Calculations on interstitially dissolved B at the [001] symmetric tilt Σ5 (310) boundary in CsCl-type RhAl (one solute per 0.84 nm² of boundary area) with GGA-PBEsol (remark: not checked against measurements) yield a segregation energy from an interstitial site in bulk RhAl (negative if bound) (most stable site) of -4.69 eV. With r²SCAN, we obtain for hydrogen interstitial at the coincident-site interface joining RhAl(110) to the O-terminated α-quartz-type SiO<sub>2</sub>(0001) face (most stable interstitial configuration, interfacial area of 1.25 nm² per solute, 10:6 surface-cell matching, rotated 0°, strains of 0.9% and -1.1% applied to SiO<sub>2</sub>) (remark: not checked against measurements; an idealized interface, with no sites tried inside the SiO2; the partner has distorted) a segregation energy from an interstitial site in bulk RhAl (negative if bound) of -2.07 eV.